With r2SCAN+rVV10, we obtain for AuY4Te2Se [P2/m] a partial DOS of Y 4d states at E_F per eV and Y atom of 0.86, a partial DOS of Au 5d states at E_F per eV and Au atom of 0.066, a partial DOS of Te 5s states at E_F per eV and Te atom of 0.005, a partial DOS of Te 5p states at E_F per eV and Te atom of 0.12 and a partial DOS of Se 4p states at E_F per eV and Se atom of 0.049. With r²SCAN, we obtain for Rh3GdB2 [P6/mmm] a partial DOS of Gd 5d states at E_F per eV and Gd atom of 0.56, a partial DOS of Gd 4f states at E_F per eV and Gd atom of 0.043, a partial DOS of Rh 4d states at E_F per eV and Rh atom of 0.51 and a partial DOS of B 2p states at E_F per eV and B atom of 0.29. Calculations on Tl3Pb2BiSe6 [C2/m] with r2SCAN+rVV10 yield a partial DOS of Tl 6s states at E_F per eV and Tl atom of 0.38, a partial DOS of Tl 6p states at E_F per eV and Tl atom of 0.069, a partial DOS of Pb 6s states at E_F per eV and Pb atom of 0.14, a partial DOS of Pb 6p states at E_F per eV and Pb atom of 0.14, a partial DOS of Bi 6s states at E_F per eV and Bi atom of 0.049 and a partial DOS of Bi 6p states at E_F per eV and Bi atom of 0.14. With r²SCAN, we obtain for InSc2YC [P4/mmm] a partial DOS of Y 4d states at E_F per eV and Y atom of 0.098, a partial DOS of Sc 3d states at E_F per eV and Sc atom of 0.14, a partial DOS of In 5s states at E_F per eV and In atom of 0.001, a partial DOS of In 5p states at E_F per eV and In atom of 0.033 and a partial DOS of C 2p states at E_F per eV and C atom of 0.004. Calculations on Y5ZrP6 [C2/m] with r²SCAN yield a partial DOS of Y 4d states at E_F per eV and Y atom of 0.22, a partial DOS of Zr 4d states at E_F per eV and Zr atom of 0.44 and a partial DOS of P 3p states at E_F per eV and P atom of 0.068. With r²SCAN, we obtain for Ga7Mg12La2 [P-3] a partial DOS of La 5d states at E_F per eV and La atom of 0.59, a partial DOS of La 4f states at E_F per eV and La atom of 0.12, a partial DOS of Ga 4s states at E_F per eV and Ga atom of 0.034 and a partial DOS of Ga 4p states at E_F per eV and Ga atom of 0.72. Calculations on BaFe2P4 [I4/mmm] with r²SCAN yield a partial DOS of Ba 5d states at E_F per eV and Ba atom of 0.31, a partial DOS of Fe 3d states at E_F per eV and Fe atom of 1.39 and a partial DOS of P 3p states at E_F per eV and P atom of 0.22. With r²SCAN, we obtain for Mo3W5 [P4/mmm] a partial DOS of W 5d states at E_F per eV and W atom of 0.37 and a partial DOS of Mo 4d states at E_F per eV and Mo atom of 0.43. Calculations on ErPt3 [Pm-3m] with r²SCAN yield a partial DOS of Er 5d states at E_F per eV and Er atom of 0.24 and a partial DOS of Pt 5d states at E_F per eV and Pt atom of 0.76. With r2SCAN+rVV10, we obtain for In4MgY3Te8 [R-3m] a partial DOS of Y 4d states at E_F per eV and Y atom of 0.18, a partial DOS of In 5s states at E_F per eV and In atom of 0.29, a partial DOS of In 5p states at E_F per eV and In atom of 0.017, a partial DOS of Te 5s states at E_F per eV and Te atom of 0.009 and a partial DOS of Te 5p states at E_F per eV and Te atom of 0.18. With r²SCAN, we obtain for Ga3IrSc8 [P63mc] a partial DOS of Sc 3d states at E_F per eV and Sc atom of 0.13, a partial DOS of Ir 5d states at E_F per eV and Ir atom of 0.024, a partial DOS of Ga 4s states at E_F per eV and Ga atom of 0.003 and a partial DOS of Ga 4p states at E_F per eV and Ga atom of 0.038. Calculations on Sn2Pd3Ca [Pnma] with r²SCAN yield a partial DOS of Ca 3d states at E_F per eV and Ca atom of 0.30, a partial DOS of Pd 4d states at E_F per eV and Pd atom of 0.24, a partial DOS of Sn 5s states at E_F per eV and Sn atom of 0.095 and a partial DOS of Sn 5p states at E_F per eV and Sn atom of 0.47. Calculations on CrV2As4 [C2/m] with r²SCAN yield a partial DOS of V 3d states at E_F per eV and V atom of 0.81, a partial DOS of Cr 3d states at E_F per eV and Cr atom of 0.48, a partial DOS of As 4s states at E_F per eV and As atom of 0.020 and a partial DOS of As 4p states at E_F per eV and As atom of 0.17. Calculations on Sr6Ge2ON [P21/c] with r2SCAN+rVV10 yield a partial DOS of Sr 4d states at E_F per eV and Sr atom of 0.35, a partial DOS of Ge 4s states at E_F per eV and Ge atom of 0.005, a partial DOS of Ge 4p states at E_F per eV and Ge atom of 1.75, a partial DOS of O 2p states at E_F per eV and O atom of 0.022 and a partial DOS of N 2p states at E_F per eV and N atom of 0.099. Calculations on RhScAs [P-62m] with r²SCAN yield a partial DOS of Sc 3d states at E_F per eV and Sc atom of 0.72, a partial DOS of Rh 4d states at E_F per eV and Rh atom of 0.85, a partial DOS of As 4s states at E_F per eV and As atom of 0.034 and a partial DOS of As 4p states at E_F per eV and As atom of 0.28. With r²SCAN, we obtain for PdNiLaGe2 [I-4m2] a partial DOS of La 5d states at E_F per eV and La atom of 0.76, a partial DOS of La 4f states at E_F per eV and La atom of 0.075, a partial DOS of Ni 3d states at E_F per eV and Ni atom of 0.96, a partial DOS of Pd 4d states at E_F per eV and Pd atom of 0.35, a partial DOS of Ge 4s states at E_F per eV and Ge atom of 0.046 and a partial DOS of Ge 4p states at E_F per eV and Ge atom of 0.39. Calculations on SnLa4Se2S [Imma] with r2SCAN+rVV10 yield a partial DOS of La 5d states at E_F per eV and La atom of 0.56, a partial DOS of La 4f states at E_F per eV and La atom of 0.12, a partial DOS of Sn 5s states at E_F per eV and Sn atom of 0.001, a partial DOS of Sn 5p states at E_F per eV and Sn atom of 0.18, a partial DOS of Se 4p states at E_F per eV and Se atom of 0.058 and a partial DOS of S 3p states at E_F per eV and S atom of 0.040. Calculations on In4PtPdNa2 [Amm2] with r²SCAN yield a partial DOS of Pd 4d states at E_F per eV and Pd atom of 0.17, a partial DOS of Pt 5d states at E_F per eV and Pt atom of 0.25, a partial DOS of In 5s states at E_F per eV and In atom of 0.075 and a partial DOS of In 5p states at E_F per eV and In atom of 0.50. With r²SCAN, we obtain for Rb3Na2ScF9 [P-3m1] a partial DOS of Sc 3d states at E_F per eV and Sc atom of 0.00 and a partial DOS of F 2p states at E_F per eV and F atom of 0.46. With r²SCAN, we obtain for In3CuSr2 [Cm] a partial DOS of Sr 4d states at E_F per eV and Sr atom of 0.61, a partial DOS of Cu 3d states at E_F per eV and Cu atom of 0.12, a partial DOS of In 5s states at E_F per eV and In atom of 0.047 and a partial DOS of In 5p states at E_F per eV and In atom of 0.62. With r2SCAN+rVV10, we obtain for PdNi3Se8 [C2/m] a partial DOS of Ni 3d states at E_F per eV and Ni atom of 0.35, a partial DOS of Pd 4d states at E_F per eV and Pd atom of 0.14 and a partial DOS of Se 4p states at E_F per eV and Se atom of 0.30. With r²SCAN, we obtain for Cu3Hf2Sc3 [Immm] a partial DOS of Sc 3d states at E_F per eV and Sc atom of 0.98, a partial DOS of Hf 5d states at E_F per eV and Hf atom of 1.10 and a partial DOS of Cu 3d states at E_F per eV and Cu atom of 0.17. Calculations on AlZn2Pd3Zr3 [Amm2] with r²SCAN yield a partial DOS of Zr 4d states at E_F per eV and Zr atom of 1.07, a partial DOS of Pd 4d states at E_F per eV and Pd atom of 0.17, a partial DOS of Zn 3d states at E_F per eV and Zn atom of 0.010 and a partial DOS of Al 3p states at E_F per eV and Al atom of 0.54. With r²SCAN, we obtain for FeGeAsO [Pmc21] a partial DOS of Fe 3d states at E_F per eV and Fe atom of 0.57, a partial DOS of Ge 4s states at E_F per eV and Ge atom of 0.089, a partial DOS of Ge 4p states at E_F per eV and Ge atom of 0.17, a partial DOS of As 4s states at E_F per eV and As atom of 0.010, a partial DOS of As 4p states at E_F per eV and As atom of 0.13 and a partial DOS of O 2p states at E_F per eV and O atom of 0.075. With r²SCAN, we obtain for YNi5As2 [Immm] a partial DOS of Y 4d states at E_F per eV and Y atom of 0.38, a partial DOS of Ni 3d states at E_F per eV and Ni atom of 0.80, a partial DOS of As 4s states at E_F per eV and As atom of 0.026 and a partial DOS of As 4p states at E_F per eV and As atom of 0.37. With r²SCAN, we obtain for LaPdPt2Al2 [P-3m1] a partial DOS of La 5d states at E_F per eV and La atom of 0.65, a partial DOS of La 4f states at E_F per eV and La atom of 0.080, a partial DOS of Pd 4d states at E_F per eV and Pd atom of 0.15, a partial DOS of Pt 5d states at E_F per eV and Pt atom of 0.16 and a partial DOS of Al 3p states at E_F per eV and Al atom of 0.51. With r²SCAN, we obtain for GdRhZn [Pnma] a partial DOS of Gd 5d states at E_F per eV and Gd atom of 0.58, a partial DOS of Gd 4f states at E_F per eV and Gd atom of 0.037, a partial DOS of Rh 4d states at E_F per eV and Rh atom of 0.28 and a partial DOS of Zn 3d states at E_F per eV and Zn atom of 0.008. With r²SCAN, we obtain for Sn2AuPdLa [P21/m] a partial DOS of La 5d states at E_F per eV and La atom of 0.55, a partial DOS of La 4f states at E_F per eV and La atom of 0.11, a partial DOS of Pd 4d states at E_F per eV and Pd atom of 0.18, a partial DOS of Au 5d states at E_F per eV and Au atom of 0.082, a partial DOS of Sn 5s states at E_F per eV and Sn atom of 0.050 and a partial DOS of Sn 5p states at E_F per eV and Sn atom of 0.33. With r²SCAN, we obtain for In2Zn17 [R-3m] a partial DOS of Zn 3d states at E_F per eV and Zn atom of 0.007, a partial DOS of In 5s states at E_F per eV and In atom of 0.13 and a partial DOS of In 5p states at E_F per eV and In atom of 0.24. With r²SCAN, we obtain for CuScB [Cmcm] a partial DOS of Sc 3d states at E_F per eV and Sc atom of 0.46, a partial DOS of Cu 3d states at E_F per eV and Cu atom of 0.060 and a partial DOS of B 2p states at E_F per eV and B atom of 0.21. Calculations on Sr3CaAl8 [P3m1] with r²SCAN yield a partial DOS of Sr 4d states at E_F per eV and Sr atom of 0.47, a partial DOS of Ca 3d states at E_F per eV and Ca atom of 0.43 and a partial DOS of Al 3p states at E_F per eV and Al atom of 0.38. With r²SCAN, we obtain for Zn6AuAg [P-6m2] a partial DOS of Ag 4d states at E_F per eV and Ag atom of 0.032, a partial DOS of Au 5d states at E_F per eV and Au atom of 0.047 and a partial DOS of Zn 3d states at E_F per eV and Zn atom of 0.004.